DFT results

## SiO2/4H-SiC(11-20), Si atom (bonded to 3 C at 1.84 to 1.87 Å and 1 O at 1.84 Å; 1.9 Å from the defect's centre; 2.3 Å into the 4H-SiC from the interface) at a C vacancy (charge +2; 2.2 Å into the 4H-SiC from the interface) in a stack
PBEsol ΔSCF on HSE06 geometries results
remark: atoms' shifts narrowly missed their lab check; one small model of the interface; atoms move off their sites; a final state kept from drawing electrons into an empty level; the frozen core made Si's shifts 12% too large in test molecules
Si 2p core-level shift relative to the same atom in the defect-free structure: 1.67 eV
Si 2p ΔBE, initial-state part (with defect minus without, same atom): 1.63 eV
final-state (screening) contribution to the Si 2p binding energy shift relative to the same atom in the defect-free structure: 0.04 eV

## HfO2 on (001) Si with a nitrided SiO2 IL, Si atom (bonded to 1 F at 1.59 Å, 1 O at 1.64 Å and 2 Si at 2.34 Å; bonded to the added F; 0.5 Å into the Si from the Si/SiO2 interface at the channel's upper face) at a Si dangling bond (backed by two Si and one O) with added F (charge 0; 0.2 Å into the amorphous SiO2 from the Si/SiO2 interface at the channel's upper face) in a stack
PBEsol ΔSCF on HSE06 geometries results
remark: atoms' shifts narrowly missed their lab check; one small model of the interface; the frozen core made Si's shifts 12% too large in test molecules
Si 2p XPS chemical shift from the mean binding energy inside the defect-free silicon: 1.75 eV
initial-state component of the Si 2p binding-energy shift, referenced to the average peak position inside the pristine silicon: 1.00 eV
Si 2p final-state shift, referenced to the mean peak position in the interior of the pristine Si: 0.75 eV

## HfO2 on Si(001), Si atom (bonded to 3 Si at 2.33 to 2.47 Å; 3.8 Å from the defect's centre; 4.3 Å into the Si from the interface) at a Si vacancy (charge 0; 4.6 Å into the Si from the interface) in a stack
HSE06 ΔSCF results
remark: atoms' shifts narrowly missed their lab check; one small model of the interface; atoms move off their sites; the defect has rebonded away from its first site; the frozen core made Si's shifts 12% too large in test molecules
Si 2p core-level shift relative to the same atom in the defect-free structure: 0.47 eV

## orthorhombic Hf0.5Zr0.5O2(100) film on an amorphous SiO2 substrate, Si atom (bonded to 3 O at 1.60 to 1.68 Å and 1 Si at 2.34 Å; 3.3 Å from the defect's centre; 1.2 Å into the amorphous SiO2 from the interface) at an O vacancy with added Cl (charge -1; 0.1 Å into the amorphous SiO2 from the interface) in a stack
r2SCAN ΔSCF on HSE06 geometries results
remark: atoms' shifts narrowly missed their lab check; one small model of the interface; the alloy is an ordered stand-in; includes a wider rearrangement of the stack; atoms move off their sites; the frozen core made Si's shifts 12% too large in test molecules
Si 2p core-level shift relative to the same atom in the defect-free structure: -1.04 eV

## Si4O5N2/Si(001), Si atom (bonded to 1 O at 1.68 Å and 3 Si at 2.32 to 2.36 Å; bonded to the added O; 1.0 Å into the Si from the interface) at a Si dangling bond (backed by three Si, a centre of the Pb family) with added OH (charge 0; 0.7 Å into the Si from the interface) in a stack
PBEsol ΔSCF on HSE06 geometries results
remark: atoms' shifts narrowly missed their lab check; one small model of the interface; the frozen core made Si's shifts 12% too large in test molecules
Si 2p XPS chemical shift from the mean binding energy inside the defect-free silicon: 0.52 eV
initial-state component of the Si 2p binding-energy shift, referenced to the average peak position inside the pristine silicon: 0.13 eV
Si 2p final-state shift, referenced to the mean peak position in the interior of the pristine Si: 0.39 eV

## SiO2 on Si0.5Ge0.5(001) pseudomorphic to Si, Si atom (bonded to 3 O at 1.62 to 1.66 Å and 1 Si at 2.47 Å; 1.3 Å from the defect's centre; 5.6 Å into the amorphous SiO2 from the interface) at an O vacancy (charge 0; 5.6 Å into the amorphous SiO2 from the interface) in a stack
PBEsol ΔSCF on HSE06 geometries results
remark: atoms' shifts narrowly missed their lab check; one small model of the interface; the alloy is an ordered stand-in; a final state kept from drawing electrons into an empty level; the frozen core made Si's shifts 12% too large in test molecules; includes this model's interface dipole
Si 2p core-level shift (CLS) from the mean binding energy inside the Si0.5Ge0.5 in the absence of the defect: 3.52 eV
Si 2p initial-state shift with respect to the average binding energy in the interior of the Si0.5Ge0.5 without the defect: 1.54 eV
Si 2p final-state shift vs. the average peak position in the interior of the pristine Si0.5Ge0.5: 1.98 eV

## HfO2/SiO2 gate stack on Si0.5Ge0.5(001) biaxially strained to Si, Si atom (bonded to 1 P at 2.29 Å and 3 Si at 2.35 to 2.40 Å; bonded to the added P; 1.8 Å into the Si0.5Ge0.5 from the Si0.5Ge0.5/SiO2 interface at the channel's upper face) at a Si dangling bond (backed by one Ge, one O and one Si) with P in place of the Si (charge 0; 0.5 Å into the Si0.5Ge0.5 from the Si0.5Ge0.5/SiO2 interface at the channel's upper face) in a stack
PBEsol ΔSCF on HSE06 geometries results
remark: atoms' shifts narrowly missed their lab check; one small model of the interface; the alloy is an ordered stand-in; the frozen core made Si's shifts 12% too large in test molecules
Si 2p core-level shift relative to the same atom in the defect-free structure: 0.22 eV
Si 2p ΔBE, initial-state part (with defect minus without, same atom): 0.26 eV
final-state (screening) contribution to the Si 2p binding energy shift relative to the same atom in the defect-free structure: -0.04 eV

## SiO2 on Si0.75Ge0.25(001) pseudomorphic to Si, Si atom (bonded to 3 Si at 2.35 to 2.41 Å and 1 Ge at 2.58 Å; 3.6 Å from the defect's centre; 7.7 Å into the Si0.75Ge0.25 from the interface) at a Ge vacancy (charge 0; 7.7 Å into the Si0.75Ge0.25 from the interface) in a stack
HSE06 ΔSCF results
remark: atoms' shifts narrowly missed their lab check; one small model of the interface; the alloy is an ordered stand-in; the frozen core made Si's shifts 12% too large in test molecules
Si 2p core-level shift relative to the same atom in the defect-free structure: 0.12 eV

## GaN capped with SiO2 on its polar surfaces, Si atom (bonded to 3 O at 1.60 to 1.66 Å and 1 N at 1.78 Å; 2.4 Å from the defect's centre; 1.1 Å into the amorphous SiO2 from the interface at the N face (000-1) of GaN) at an O vacancy (charge +2; 1.3 Å into the amorphous SiO2 from the interface at the N face (000-1) of GaN) in a stack
r2SCAN ΔSCF on HSE06 geometries results
remark: atoms' shifts narrowly missed their lab check; one small model of the interface; includes a wider rearrangement of the stack; the frozen core made Si's shifts 12% too large in test molecules
Si 2p core-level shift relative to the same atom in the defect-free structure: 1.75 eV

## SiO2/Si(110), Si atom (bonded to 3 Si at 2.35 to 2.41 Å; 2.1 Å from the defect's centre; 8.7 Å into the Si from the interface) at a Si vacancy (charge -1; spin moment 1 μB; 8.6 Å into the Si from the interface) in a stack
HSE06 ΔSCF results
remark: atoms' shifts narrowly missed their lab check; one small model of the interface; the mean of any spin-split line; the frozen core made Si's shifts 12% too large in test molecules
Si 2p core-level shift relative to the same atom in the defect-free structure: -1.01 eV

## pseudomorphic Si0.5Ge0.5 on Si(001), Si atom (bonded to 2 Si at 2.36 to 2.37 Å and 1 Ge at 2.56 Å; 2.0 Å from the defect's centre; 0.8 Å into the Si from the interface) at a Ge vacancy (charge 0; 0.7 Å into the Si0.5Ge0.5 from the interface) in a stack
r2SCAN ΔSCF on HSE06 geometries results
remark: atoms' shifts narrowly missed their lab check; one small model of the interface; includes a wider rearrangement of the stack; atoms move off their sites; the frozen core made Si's shifts 12% too large in test molecules; includes this model's interface dipole
Si 2p core-level shift (CLS) from the mean binding energy inside the Si0.5Ge0.5 in the absence of the defect: -0.06 eV

## 4H-silicon carbide, Re_Si, 4H polytype, charge -1, on the Si site with 4 C at 1.89 to 1.90 Å, atom: Si with 4 C at 1.83 to 1.89 Å, 3.1 Å from the defect
PBEsol ΔSCF on r2SCAN geometries results
remark: such values missed their lab check; the frozen core may make Si's shifts 10 to 20% too large
Si 2p binding energy shift with respect to the corresponding site in the pristine bulk: -0.59 eV
Si 2p BE shift referenced to the mean over Si sites in the pristine host: -0.61 eV